According to SevenNet-0 (machine-learned potential), Ga2MgO4 (No. 62) has a volume of 9.8 Å³ per atom. According to HSE, B2BaBe2F2NiO6 (No. 147) has a formation energy of -2.87 eV per atom. According to r²SCAN, CrCs2F6Tl (No. 225) has a volume of 19.3 Å³ per atom. At the r²SCAN+D3(BJ) level, ordered Zr0.25Ti0.75Se3 (No. 8) (under uniaxial strain of +0.5% in the [100] direction) shows an energy relative to the unstrained cell of 0.122 meV/atom and a uniaxial stress, positive in tension of 0.436 GPa.